{"compound": "SrCaLaBiO6", "space_group": "P-4n2", "method": "r²SCAN", "hole mass (in the ab plane) [m_e]": 3.7, "hole mass (along c) [m_e]": 7.9}
{"compound": "rhombohedral Sc₆TcO₁₂", "space_group": "R3̄", "method": "r²SCAN", "hole mass (in the ab plane) [m_e]": 33, "hole mass (along c) [m_e]": 36}
{"compound": "Ca2PbO4", "space_group": "Pbam", "method": "r²SCAN", "hole mass (along b) [m_e]": 1.2, "hole mass (along a) [m_e]": 4.0, "hole mass (along c) [m_e]": 4.7}
{"compound": "orthorhombic Ti₂SnTaO₈", "space_group": "Cmmm", "method": "r2SCAN+U", "hole mass (along a) [m_e]": 3.1, "hole mass (along c) [m_e]": 7.3}
{"compound": "monoclinic K₂(H₆TeO₆)(NO₃)₂·2H₂O", "space_group": "P2₁/c", "method": "r²SCAN", "hole mass (along b) [m_e]": 26}
{"compound": "rhombohedral TlNi(BO₃)₂", "space_group": "R3̄", "method": "r2SCAN+U", "hole mass (in the ab plane) [m_e]": 1.5, "hole mass (along c) [m_e]": 1.8}
{"compound": "Y2NpPuO8", "space_group": "Pmmm", "method": "r²SCAN", "hole mass (along c) [m_e]": 0.49, "hole mass (along a) [m_e]": 2.1, "hole mass (along b) [m_e]": 49}
{"compound": "RbCuScCl6", "space_group": "C2", "method": "r2SCAN+rVV10", "hole mass (at 20° from a) [m_e]": 12, "hole mass (along b) [m_e]": 12}
{"compound": "monoclinic ScP₂O₇", "space_group": "P2₁", "method": "r²SCAN", "hole mass (at 4° from a) [m_e]": 2.6, "hole mass (along b) [m_e]": 6.5, "hole mass (at 4° from the normal to the ab plane) [m_e]": 33}
{"compound": "tetragonal Rb₂AuF₅", "space_group": "P4/mmm", "method": "r²SCAN", "hole mass (in the ab plane) [m_e]": 34, "hole mass (along c) [m_e]": 0.39}
{"compound": "K3Ca2PaSe6", "space_group": "C2/m", "method": "r2SCAN+rVV10", "hole mass (at 7° from the normal to the bc plane) [m_e]": 2.6, "hole mass (along b) [m_e]": 3.4, "hole mass (at 7° from c) [m_e]": 12}
{"compound": "orthorhombic RbGeBr₃", "space_group": "Pna2₁", "method": "r2SCAN+rVV10", "hole mass (along c) [m_e]": 0.30, "hole mass (along a) [m_e]": 0.36, "hole mass (along b) [m_e]": 0.39}
{"compound": "monoclinic NaLiAlF₅", "space_group": "C2/c", "method": "r²SCAN", "hole mass (at 10° from the normal to the bc plane) [m_e]": 6.5, "hole mass (along b) [m_e]": 6.5, "hole mass (at 10° from c) [m_e]": 22}
{"compound": "triclinic C₁₅H₂₀O₃", "space_group": "P1̄", "method": "r2SCAN+rVV10", "hole mass (at 8° from the normal to the ac plane) [m_e]": 3.3, "hole mass (along a) [m_e]": 15}
{"compound": "triclinic Li₄P₂O₇", "space_group": "P1̄", "method": "r²SCAN", "hole mass (at 4° from c) [m_e]": 3.1, "hole mass (at 13° from [1−10]) [m_e]": 20}
{"compound": "CaFe3Si2O8(OH)", "space_group": "Pnma", "method": "r2SCAN+U", "hole mass (along b) [m_e]": 6.4}
{"compound": "monoclinic Cu₂HfSeS₂", "space_group": "C2/m", "method": "r²SCAN", "hole mass (along b) [m_e]": 0.34, "hole mass (at 8° from the normal to the ab plane) [m_e]": 1.6, "hole mass (at 8° from a) [m_e]": 1.9}
{"compound": "monoclinic C₁₄H₁₈Br₂N₂O₂", "space_group": "P2₁/c", "method": "r2SCAN+rVV10", "hole mass (at 7° from c) [m_e]": 10, "hole mass (along b) [m_e]": 21, "hole mass (at 7° from the normal to the bc plane) [m_e]": 33}
{"compound": "monoclinic Ba₂GeSi₃O₁₀", "space_group": "P2₁", "method": "r²SCAN", "hole mass (along c) [m_e]": 3.4, "hole mass (along b) [m_e]": 13, "hole mass (normal to the bc plane) [m_e]": 24}
{"compound": "orthorhombic CsBiF₄", "space_group": "Cmcm", "method": "r²SCAN", "hole mass (along a) [m_e]": 0.44, "hole mass (along c) [m_e]": 0.75}
{"compound": "C18H26CuN4O4S2", "space_group": "P-1", "method": "r2SCAN+rVV10", "hole mass (at 2° from a) [m_e]": 23}
{"compound": "monoclinic CuSe₂O₅", "space_group": "P2₁/c", "method": "r²SCAN", "hole mass (along c) [m_e]": 5.4, "hole mass (along b) [m_e]": 5.7, "hole mass (normal to the bc plane) [m_e]": 24}
{"compound": "orthorhombic BiF₃", "space_group": "Cmcm", "method": "r²SCAN", "hole mass (along c) [m_e]": 2.1, "hole mass (along a) [m_e]": 4.4, "hole mass (along b) [m_e]": 5.6}
{"compound": "InNpI6", "space_group": "C2", "method": "r2SCAN+rVV10", "hole mass (at 9° from the normal to the ab plane) [m_e]": 12, "hole mass (along b) [m_e]": 16, "hole mass (at 9° from a) [m_e]": 32}